First-principles data

beta-Si3N4 (P63/m), Ti on Si's site next to interstitial H, net spin 0 μB at charge -1 and 1 μB at charge -2 / DD-r2SCAN / total mass-weighted distortion ΔQ (-1/-2) 1.16 amu^½ Å / maximum atomic displacement between charge states -1 and -2 0.11 Å
rutile TiO2, cobalt-on-titanium substitution, N↑ − N↓ equivalent to 4 μB at q = -1 and 3 μB at q = -2 / DD-r2SCAN (remark: the spin is unsure; depends on the cell's size) / total mass-weighted distortion ΔQ (-1/-2) 1.65 amu^½ Å / maximum atomic displacement between charge states -1 and -2 0.08 Å
alpha-Al2O3 (R-3c), interstitial Pt, net spin 1 μB at charge +1 and 0 μB at charge 0 / DD-r2SCAN / total mass-weighted distortion ΔQ (+1/0) 12.65 amu^½ Å / maximum atomic displacement between charge states +1 and 0 0.80 Å
zinc-blende GaAs (F-43m), Si on As's site next to a vacancy of As, net spin 0 μB at charge 0 and 1 μB at charge -1 / DD-r2SCAN (remark: one charge is never the lowest (negative U)) / total mass-weighted distortion ΔQ (0/-1) 5.32 amu^½ Å / maximum atomic displacement between charge states 0 and -1 0.58 Å
diamond-cubic Ge (Fd-3m), As on Ge's site next to P on Ge's site, net spin 1 μB at charge +1 and 0 μB at charge 0, in a metastable form at charge 0 / HSE06 (remark: the pair isn't bound at some charges) / total mass-weighted distortion ΔQ (+1/0) 2.52 amu^½ Å / maximum atomic displacement between charge states +1 and 0 0.25 Å
HfZrO4 (Pc, no. 7), interstitial hydrogen atom neighboring an aluminum-on-zirconium substitution, N↑ − N↓ equivalent to 1 μB at q = -1 and 0 μB at q = -2, higher-lying local minimum at q = -2 / DD-r2SCAN (remark: one charge is never the lowest (negative U)) / total mass-weighted distortion ΔQ (-1/-2) 2.68 amu^½ Å / maximum atomic displacement between charge states -1 and -2 0.16 Å
ZnTe (F-43m), Ge on Zn's site, net spin 1 μB at charge +1 and 0 μB at charge 0 / HISS / total mass-weighted distortion ΔQ (+1/0) 3.18 amu^½ Å / maximum atomic displacement between charge states +1 and 0 0.12 Å
wurtzite GaN (P6_3mc, no. 186), interstitial hydrogen atom neighboring an iron-on-gallium substitution, N↑ − N↓ equivalent to 5 μB at q = +1 and 4 μB at q = 0, higher-lying local minimum at q = 0 / HISS / total mass-weighted distortion ΔQ (+1/0) 2.81 amu^½ Å / maximum atomic displacement between charge states +1 and 0 0.30 Å
S_O near the amorphous HfO2/MoS2 monolayer heterointerface, site in the amorphous HfO2 film, 1.4 Å off interface 2, CN = 4 (Hf) / HSE06+D3(BJ) (remark: one site in one model; includes a wider rearrangement of the stack; not converged with the cell's size; this method missed its lab check; includes rebonding) / mass-weighted distortion ΔQ (+2/0) 18.5 amu^½ Å
monoclinic ZrO2 (P21/c), Cl on O's site, on the O site with 3 Zr neighbours at a mean 2.09 Å, net spin 0 μB at charge +1 and 1 μB at charge 0 / r2SCAN / total mass-weighted distortion ΔQ (+1/0) 1.32 amu^½ Å / maximum atomic displacement between charge states +1 and 0 0.13 Å
C-type Y2O3, titanium-on-yttrium substitution, 6-fold O-coordinated Y site, mean distance 2.28 Å, total magnetic moment 1 μB for q = +2 and 0 μB for q = +1, metastable configuration for q = +1 / DD-r2SCAN / total mass-weighted distortion ΔQ (+2/+1) 3.75 amu^½ Å / maximum atomic displacement between charge states +2 and +1 0.49 Å
InGaZnO4 (P2/m, no. 10), oxygen self-interstitial neighboring a tungsten-on-indium substitution, ordered cation arrangement, at the In site with 6 O nearest neighbours, mean distance 2.19 Å, net magnetization 0 μB in charge state +1 and 1 μB in charge state 0, metastable structure in charge state +1 / DD-r2SCAN / total mass-weighted distortion ΔQ (+1/0) 2.56 amu^½ Å / maximum atomic displacement between charge states +1 and 0 0.13 Å
4H-SiC, carbon vacancy defect neighboring a fluorine-on-carbon substitution, both on k sites of C, spin moment 1 μB in charge state 0 and 0 μB in charge state -1 / HSE06 / total mass-weighted distortion ΔQ (0/-1) 4.87 amu^½ Å / maximum atomic displacement between charge states 0 and -1 0.79 Å
α-quartz SiO2 (P3_221, no. 154), interstitial hydrogen atom neighboring an oxygen vacancy defect, N↑ − N↓ equivalent to 0 μB at q = +1 and 1 μB at q = 0 / r2SCAN (remark: one charge is never the lowest (negative U)) / total mass-weighted distortion ΔQ (+1/0) 9.18 amu^½ Å / maximum atomic displacement between charge states +1 and 0 0.81 Å
O vacancy near the interface of SiO2 on Si3N4 (model 2), site in the amorphous SiO2 film, 2.2 Å off interface 1, CN = 2 (Si) / HSE06 (remark: one site in one model; this method missed its lab check; includes rebonding) / mass-weighted distortion ΔQ (+2/0) 9.5 amu^½ Å
zinc-blende CdTe (F-43m), Cr on Cd's site, net spin 3 μB at charge +1 and 4 μB at charge 0 / DD-r2SCAN / total mass-weighted distortion ΔQ (+1/0) 4.61 amu^½ Å / maximum atomic displacement between charge states +1 and 0 0.17 Å
missing O atom near the interface of a GeO2 film on Ge(111), site in the amorphous GeO2 film, 3.0 Å off interface 1, CN = 2 (Ge) / HSE06 (remark: one site in one model; one charge is only metastable; this method missed its lab check; includes rebonding) / mass-weighted distortion ΔQ (+1/0) 20.6 amu^½ Å
diamond cubic Si (Fd-3m, no. 227), substitutional sulfur neighboring substitutional bismuth, N↑ − N↓ equivalent to 0 μB at q = +1 and 1 μB at q = 0 / r2SCAN (remark: it has rearranged away from the named sites; depends on the cell's size) / total mass-weighted distortion ΔQ (+1/0) 0.55 amu^½ Å / maximum atomic displacement between charge states +1 and 0 0.06 Å
monoclinic HfO2 (P2_1/c, no. 14), oxygen vacancy defect neighboring a tungsten-on-hafnium substitution, at the O site with 3 Hf neighbors (average distance 2.08 Å), spin moment 1 μB in the +3 charge state and 2 μB in the +2 charge state / HISS (remark: the spin is unsure; the pair isn't bound at some charges) / total mass-weighted distortion ΔQ (+3/+2) 2.15 amu^½ Å / maximum atomic displacement between charge states +3 and +2 0.14 Å
interstitial C near the interface of Al2O3 on 4H-SiC(0001), 0.5 Å into the amorphous Al2O3 from interface 2, the C face, (000-1), of 4H-SiC against Al2O3, bonded to 1 C + 3 Si at charge +2, bonded to 2 Al + 1 C + 1 Si at charge -4 / HSE06 (remark: one site in one model; includes a wider rearrangement of the stack; its depth differs with its charge; this method missed its lab check; includes rebonding) / mass-weighted distortion ΔQ (+2/0) 14.5 amu^½ Å
β-Ga2O3 (C2/m, no. 12), strontium-on-gallium substitution, at the Ga site with 6 O neighbors (average distance 2.00 Å), spin moment 1 μB in the +2 charge state and 2 μB in the +1 charge state / DD-r2SCAN (remark: the same atoms are lower as another defect; the spin is unsure; may be a broken-symmetry spin state) / total mass-weighted distortion ΔQ (+2/+1) 2.56 amu^½ Å / maximum atomic displacement between charge states +2 and +1 0.21 Å
wurtzite AlN (P63mc), Zn on Al's site next to interstitial H, net spin 1 μB at charge -1 and 0 μB at charge -2 / HSE06 (remark: one charge is never the lowest (negative U); the pair isn't bound at some charges) / total mass-weighted distortion ΔQ (-1/-2) 1.52 amu^½ Å / maximum atomic displacement between charge states -1 and -2 0.29 Å
an O vacancy near the interface of nitrided SiO2 on 4H-SiC(11-20), 0.6 Å into the amorphous SiO2 from interface 1, at a site bonded to 2 Si / HSE06 (remark: one site in one model; one charge is only metastable; the defect moves or rebonds away from this site; this method missed its lab check; includes rebonding) / mass-weighted distortion ΔQ (0/-2) 10.0 amu^½ Å
O interstitial near the amorphous Al2O3/amorphous In3GaZn2O8 interface, on the a-Al2O3 side, 1.3 Å from interface 1, bonds: 2 O at charge +2, 3 Al at charge -2 / HSE06 (remark: one site in one model; a metastable level; includes a wider rearrangement of the stack; the defect moves or rebonds away from this site; not converged with the cell's size; its depth differs with its charge; this method missed its lab check; includes rebonding) / mass-weighted distortion ΔQ (0/-1) 21.4 amu^½ Å